First-principles data

H/Ge(100)-(2×1) (1 ML, one H per dimer atom), Cl atom (bonded to Hf; one of 4 alike) of intact adsorbed HfCl4, 0.78 nm⁻² coverage / r2SCAN+rVV10 / Cl-Hf bond distance 2.31 Å / height above the topmost non-hydrogen atom of the adsorbate-free surface 4.2 Å